[PBEsol + transition-state theory with r2SCAN vibrations] Al6Re (space group Cmcm), stoichiometric crystal (remark: the same calculation in r2SCAN missed its lab check on diffusion in compounds; a lower path may exist): Arrhenius activation energy at 300 °C of the net-transport (not tracer) diffusivity of Al (along c) = 1.67 eV, log10 of the net-transport (not tracer) diffusivity of Al in cm²/s at 100 °C (along c) = -24.4, log10 of the net-transport (not tracer) diffusivity of Al in cm²/s at 300 °C (along c) = -16.5, log10 of the net-transport (not tracer) diffusivity of Al in cm²/s at 400 °C (along c) = -14.3